Mg2Cd2ZnHg3Te8 in Cm
functional: r2SCANh
remark: doubtful: it includes the strain energy of another functional's geometry
energy of mixing ΔE_mix (reference states: MgCdHg2Te4 and MgCdZn2Te4, both in space group Pmm2): 1.395 meV per atom